First-principles data

| compound | space group | case | functional | remark | result |
|---|---|---|---|---|---|
| hexagonal gallium(III) nitride | - | v(Ga) defect, charge 0, spin 3/2, about C3v symmetry, nucleus: N with 3 Ga at 1.92 Å, with the most spin, mean of 4 alike | r2SCAN on HSE06 geometries | in a test radical the isotropic part was over 25% off the all-electron value | isotropic hyperfine parameter A_iso of ¹⁴N 18.1 MHz; nitrogen-14 anisotropic hyperfine parameter (A∥ − a)/2 10.2 MHz |
| beta-silicon nitride | P63/m | Pt(Si) defect, charge +1, spin 1/2, about Cs symmetry, nucleus: N with 2 Si at 1.72 to 1.74 Å and 1 Pt at 1.96 Å, 1.96 Å from the atom with the most spin, mean of 2 alike | PBEsol on HSE06 geometries | - | isotropic hyperfine parameter A_iso of ¹⁴N 3.22 MHz; nitrogen-14 anisotropic hyperfine parameter (A∥ − a)/2 6.65 MHz; ¹⁴N quadrupole coupling constant e²qQ/h 3.28 MHz; N↑ − N↓ in the atom's Voronoi cell 0.123 electrons |
| wurtzite aluminum nitride | P63mc | N(i) defect, charge -2, spin 1/2, about Cs symmetry, nucleus: N with 4 Al at 1.82 to 1.97 Å, 2.46 Å from the atom with the most spin | r2SCAN on HSE06 geometries | this charge is never the stable one; in a test radical the isotropic part was over 25% off the all-electron value | isotropic hyperfine parameter A_iso of ¹⁴N 18.6 MHz; nitrogen-14 anisotropic hyperfine parameter (A∥ − a)/2 3.17 MHz |
| baddeleyite-type hafnia | - | N(O) defect, charge 0, spin 1/2, on the O site with 3 Hf at a mean 2.08 Å, about C1 symmetry, nucleus: N with 3 Hf at 2.10 to 2.18 Å, part of the defect and with the most spin | DD-PBE0 on HSE06 geometries | this charge is never the stable one | isotropic hyperfine parameter A_iso of ¹⁴N 15.6 MHz; nitrogen-14 anisotropic hyperfine parameter (A∥ − a)/2 36.1 MHz; ¹⁴N quadrupole coupling constant e²qQ/h 6.65 MHz; N↑ − N↓ in the atom's Voronoi cell 0.840 electrons |
| 3C-silicon carbide | - | N(i) defect, 3C polytype, charge 0, spin 1/2, about C2v symmetry, nucleus: N with 1 C at 1.38 Å and 2 Si at 1.70 Å, part of the defect, 1.38 Å from the atom with the most spin | PBEsol on HSE06 geometries | - | isotropic hyperfine parameter A_iso of ¹⁴N -2.82 MHz; nitrogen-14 anisotropic hyperfine parameter (A∥ − a)/2 4.26 MHz; ¹⁴N quadrupole coupling constant e²qQ/h -4.02 MHz; N↑ − N↓ in the atom's Voronoi cell 0.073 electrons |
| α-quartz SiO2 | P3221 | Ga on Si's site next to N on O's site, charge +1, spin 1/2, about C1 symmetry, nucleus: N with 1 O at 1.33 Å, 1 Si at 1.82 Å and 1 Ga at 1.95 Å, part of the defect and with the most spin | r2SCAN on HSE06 geometries | in a test radical the isotropic part was over 25% off the all-electron value | isotropic hyperfine parameter A_iso of ¹⁴N 57.1 MHz; nitrogen-14 anisotropic hyperfine parameter (A∥ − a)/2 36.1 MHz |
| c-boron nitride | - | v(B) defect, charge 0, spin 3/2, about Td symmetry, nucleus: N with 4 B at 1.56 to 1.58 Å, 2.45 Å from the atom with the most spin, mean of 12 alike | r2SCAN on HSE06 geometries | in a test radical the isotropic part was over 25% off the all-electron value | isotropic hyperfine parameter A_iso of ¹⁴N 2.55 MHz; nitrogen-14 anisotropic hyperfine parameter (A∥ − a)/2 0.91 MHz |
| sinoite (disilicon dinitride oxide) | - | Al(Si)-v(O) associate, charge 0, spin 1/2, about C1 symmetry, nucleus: N with 3 Si at 1.71 to 1.74 Å, 1.71 Å from the atom with the most spin, the 3rd highest in isotropic coupling's size of 3 such | r2SCAN on HSE06 geometries | this charge is never the stable one; in a test radical the isotropic part was over 25% off the all-electron value | isotropic hyperfine parameter A_iso of ¹⁴N 19.4 MHz; nitrogen-14 anisotropic hyperfine parameter (A∥ − a)/2 3.90 MHz |